Calculated properties

crystal  symmetry  case  theory  remark  result
orthorhombic nickel monogermanide(100) slab  -  8.1 Å thick layer  PBE  -  average nearest-neighbor distance 2.381 angstrom; film thickness (nucleus to nucleus) 7.336 angstrom; minimum interatomic distance 2.339 angstrom
yttrium thallium germanide YTlGe  Cmcm  (010) surface, 5.2 Å thick layer  PBE  -  average nearest-neighbor distance 3.039 angstrom; film thickness (nucleus to nucleus) 3.160 angstrom; minimum interatomic distance 3.037 angstrom
lithium cesium chromate(110) slab  F$\bar{4}$3m  11.6 Å thick layer  PBE  doubtful  average nearest-neighbor distance 1.879 angstrom; film thickness (nucleus to nucleus) 10.41 angstrom; minimum interatomic distance 1.623 angstrom
VSnSe$_3$S  -  two-dimensional crystal  PBEsol  -  average nearest-neighbor distance 2.444 angstrom; vertical distance between the top and bottom atoms 3.085 angstrom; lattice constant a 3.446 angstrom; unit cell dimension b 6.535 angstrom; average distance between Se and its 3 nearest neighbours 2.601 angstrom; average distance between S and its 3 nearest neighbours 2.487 angstrom
α-platinic oxide  P$\bar{3}$m1  two-dimensional crystal, 1 monolayer  r²SCAN+D3(BJ)  -  average nearest-neighbor distance 2.035 angstrom; vertical distance between the top and bottom atoms 1.895 angstrom; lattice constant a 3.119 angstrom
Ti-Pd-Ag compound TiPd$_2$Ag  Pmmn  (100) surface, 4.6 Å thick layer  PBE  -  average nearest-neighbor distance 2.534 angstrom; film thickness (nucleus to nucleus) 2.743 angstrom; minimum interatomic distance 2.438 angstrom
half-Heusler ScNiSb  F-43m  (110) surface, 4.3 Å film  r2SCAN  -  average nearest-neighbor distance 2.429 angstrom; film thickness (nucleus to nucleus) 2.407 angstrom; minimum interatomic distance 2.334 angstrom
titanium monosilicide(100) slab  Cmmm  9.0 Å thick layer  r2SCAN  -  average nearest-neighbor distance 2.628 angstrom; film thickness (nucleus to nucleus) 7.360 angstrom; minimum interatomic distance 2.607 angstrom
HfSnS4  Imma  (110) surface, 10.4 Å film  PBE  -  average nearest-neighbor distance 2.466 angstrom; film thickness (nucleus to nucleus) 8.690 angstrom; minimum interatomic distance 2.409 angstrom
NaCl-type barium monotelluride(110) slab  -  12.5 Å thick layer  PBE  -  average nearest-neighbor distance 3.452 angstrom; film thickness (nucleus to nucleus) 9.985 angstrom; minimum interatomic distance 3.395 angstrom
Nb-Mo compound NbMo  -  (100) surface slab, ~8 Å thick, outermost Mo replaced by Re  PBE  -  average nearest-neighbor distance 2.664 angstrom; vertical distance between the top and bottom atoms 6.343 angstrom; separation between a replacement atom and the closest atom in the rest of the thin film 2.591 angstrom
c-boron nitride(110) slab  -  3.8 Å thick layer  PBE  -  average nearest-neighbor distance 1.488 angstrom; film thickness (nucleus to nucleus) 2.625 angstrom; minimum interatomic distance 1.457 angstrom